Density: theory against experiment

Ni3S2 (R32): calculated: PBE 5.911 g/cm³; r²SCAN 6.07 g/cm³; PBEsol 6.209 g/cm³ | lab: 5.82 g/cm³ (heazlewoodite, directly measured, natural mineral); 5.867 g/cm³ (heazlewoodite, rhombohedral, 298 K); 5.87 g/cm³ (heazlewoodite, calculated from X-ray cell)
AmBr3 (Cmcm): calculated: r2SCAN+rVV10 6.8 g/cm³ | lab: 6.85 g/cm³ (orthorhombic, 298 K); 6.79 g/cm³ (orthorhombic, 298 K); 6.83 g/cm³ (orthorhombic, 298 K)
rozenite (FeSO4·4H2O): calculated: r2SCAN+U+rVV10 2.4 g/cm³ | lab: 2.28 g/cm³ (rozenite, calculated from X-ray cell); 2.29 g/cm³ (rozenite, calculated from unit cell, X-ray)
rhombohedral S: calculated: HSE06+D3 2.045 g/cm³ | lab: 2.14 g/cm³ (epsilon rhombohedral (S6 rings))
Ca2Al2SiO7 (P-421m): calculated: r²SCAN 3.07 g/cm³ | lab: 3.04 g/cm³ (gehlenite, specific gravity)
K2GeSe3 (P-1): calculated: r²SCAN 3.36 g/cm³; HSE06 3.25 g/cm³; r2SCAN+rVV10 3.49 g/cm³; HSE06+D3 3.65 g/cm³ | lab: 3.48 g/cm³ (triclinic, directly measured density)
KPr(SO4)2 (P-1): calculated: r²SCAN 3.86 g/cm³ | lab: 3.9 g/cm³ (X-ray density); 3.81 g/cm³ (pycnometry)
chromatite (CaCrO4): calculated: r2SCAN+rVV10 3.22 g/cm³; PBEsol 3.191 g/cm³; r2SCAN+U 3.17 g/cm³; PBE 3.05 g/cm³; r2SCANh 3.19 g/cm³; r²SCAN 3.17 g/cm³; HSE06+D3 3.24 g/cm³; HSE06 3.15 g/cm³ | lab: 3.12 g/cm³; 3.14 g/cm³ (chromatite)
Nb3O2Cl5 (Pnnm): calculated: r2SCAN+rVV10 4.15 g/cm³; r²SCAN 4.06 g/cm³ | lab: 4.14 g/cm³ (single crystal, 295 K, X-ray density, single-crystal X-ray diffraction)
Ca2BN2F (Pnma): calculated: r²SCAN 2.76 g/cm³ | lab: 2.745 g/cm³ (orthorhombic, from X-ray cell)
CaAl2Si3O10·3H2O (Cc): calculated: r²SCAN 2.29 g/cm³ | lab: 2.24 g/cm³ (scolectite); 2.27 g/cm³ (scolecite); 2.274 g/cm³ (scolecite, calculated from X-ray cell)
NdSBr (P21/c): calculated: r2SCAN+D4 5.01 g/cm³; r2SCAN+rVV10 5.06 g/cm³; PBE 4.86 g/cm³; r²SCAN 4.96 g/cm³; PBEsol 5.273 g/cm³ | lab: 5.1 g/cm³ (monoclinic, X-ray density)
NaCl-type YbAs: calculated: r2SCAN+rVV10 8.68 g/cm³; r²SCAN 8.54 g/cm³; PBEsol 9.17 g/cm³ | lab: 8520 kg/m³, or 8.52 g/cm³ (NaCl structure, single crystal, X-ray lattice constants)
chalcopyrite CuInTe2: calculated: HSE06 5.89 g/cm³; r²SCAN 5.94 g/cm³; HSE06+D3 6.21 g/cm³; LDA 6.336 g/cm³; rev-vdW-DF2 5.86 g/cm³; r2SCANh 5.96 g/cm³; PBEsol 6.079 g/cm³; PBE 5.75 g/cm³ | lab: 6.1 g/cm³ (chalcopyrite); 6.02 g/cm³ (chalcopyrite)
hexagonal YSF: calculated: HSE06 3.92 g/cm³; r²SCAN 3.92 g/cm³; r2SCAN+rVV10 3.96 g/cm³; r2SCAN+D3 3.96 g/cm³; PBE 3.86 g/cm³; r2SCAN+D4 3.95 g/cm³ | lab: 3.97 g/cm³ (hexagonal β, X-ray density)
nepheline (KNa3Al4Si4O16): calculated: r²SCAN 2.69 g/cm³; r2SCAN+rVV10 2.75 g/cm³ | lab: 2.61 g/cm³ (nepheline); 2.6 g/cm³ (nepheline); 2.571 g/cm³ (nepheline, hexagonal, single crystal, 298 K); 2620 kg/m³, or 2.62 g/cm³ (nepheline)